Computed values

alpha-TeO2 [P41212], Li_i, under the most favourable growth conditions for the dopant, Δμ_Li = -2.97 eV relative to the elemental phase by r2SCAN with HSE06 band edges (remark: a lower state may be missing; not checked against measurements) → defect formation energy ΔHD,q (q = +1, EF = EV) -1.21 eV, defect formation energy at mid-gap 0.88 eV
amorphous InGaZnO4 generated with a cooling rate of 3 K/ps, In atom (neighbours O at 2.07, 2.10, 2.11, 2.16 and 2.17 Å; nearest metal Zn at 3.01 Å; 4.92 Å from the defect) at an O vacancy (charge +1; the missing O was bonded to 2 In and 1 Ga; nearest metals Ga at 1.7 Å, In at 1.9 Å, In at 2.4 Å, Zn at 3.2 Å and Zn at 3.3 Å) by HSE06 on r2SCAN geometries (remark: not checked against measurements; a learned potential made the glass; this method's Ga and In couplings were 30 to 70% too small in two measured radicals; the isotropic part lacks core polarization; this form is never the stable one in HSE06) → a_iso(¹¹⁵In) 38.5 MHz, smallest-magnitude principal value of the ¹¹⁵In hyperfine tensor 33.9 MHz, ¹¹⁵In hyperfine coupling tensor principal component (intermediate in magnitude) 34.7 MHz, ¹¹⁵In A-tensor principal value (largest by absolute value) 47.0 MHz
Ni2Ge [Pnma], DFT-r2SCAN optimised structure, b0 < a0 < c0 by PBEsol + Boltzmann transport with a constant relaxation time (remark: the same calculation in r2SCAN missed its lab check on Hall coefficients for a constant mean free path; the mean Hall coefficient's sign depends on the scattering that is assumed) → initial slope dρ_H/dB of the ordinary Hall resistivity for B ∥ a at 295 K (negative if electron-like) 0.905 ×10⁻¹⁰ m³/C, normal Hall coefficient at 295 K (low field along b, negative for n-type conduction) -2.61 ×10⁻¹⁰ m³/C, low-field ordinary RH (295 K, H ∥ c) 2.78 ×10⁻¹⁰ m³/C, direction-averaged initial slope dρ_H/dB of the ordinary Hall resistivity at 295 K (negative if electron-like) 0.357 ×10⁻¹⁰ m³/C
amorphous H12Si108 (a-Si:H, 10 at.% H), reaction Si-H + H2O → Si-OH + H2 of one molecule with one Si-H bond, at one 1.5 Å bond picked for a low transition state, with the attacked Si bonded to H at 1.50, Si at 2.32, Si at 2.37 and Si at 2.38 Å, and the leaving H to 1 Si, at the transition state by r2SCAN+rVV10 (remark: a learned potential made the glass; other bonds change too) → Bader charge on Si at the site of attack 0.24 e, atoms-in-molecules (AIM) net charge of the leaving hydrogen -0.60 e, AIM charge on the oxygen atom from the reactant molecule -1.41 e, net Bader charge on the transferring H 0.64 e
low quartz (SiO2), V_O-V_Si, charge +1, spin 1/2, about C1 symmetry, nucleus: Si with 4 O at 1.58 to 1.89 Å, 2.84 Å from the atom with the most spin by PBEsol on HSE06 geometries (remark: this charge is never the stable one; the isotropic part lacks core polarization) → isotropic ²⁹Si hyperfine parameter A_iso 10.2 MHz, anisotropic ²⁹Si hyperfine constant b (A∥ = a + 2b) -1.11 MHz
SiMe3(NMe2) adsorbed on chlorinated monoclinic HfO2(-111), with 2.3 terminal Cl and 6.9 bridging Cl per nm², coverage 0.76 per nm², intact by r2SCAN+rVV10 → net atoms-in-molecules (Bader) charge on the adsorbate 0.01 e, adsorption-induced vacuum level shift -0.16 eV
MoO2(O2)2²⁻ ion in water solution, roughly pentagonal pyramidal, singlet, ligand bound by 4 O; ligand, in any protonation state: peroxide by ωB97M-V/SMD//B3LYP-D4 with 12 explicit outer waters → Σq_IAO(outer H2O) -0.55 e
amorphous indium gallium zinc oxide with an atomic ratio of In:Ga:Zn = 4:1:1, O atom (bonded to 4 In; 3.75 Å from the defect) at interstitial H (charge +1; as a hydroxyl; nearest metals In at 2.7 Å, In at 2.8 Å, In at 2.9 Å, In at 3.0 Å and In at 3.1 Å) by HSE06 on r2SCAN geometries (remark: such values missed their lab check; a learned potential made the glass; includes a lasting rearrangement of the glass) → oxygen-17 quadrupolar coupling C_Q -2.25 MHz